DFT results

compound; space group; case; functional; result
hexagonal Mg2PdAl; #194; (0001) facet, 8.6 Å thick; v2-sregTM; work function 3.05 eV
LiMgH3; R-3; (11-20) surface, 7.4 Å film; PET-OMat-S+D3(BJ) (machine-learned potential); surface energy 0.80 J/m²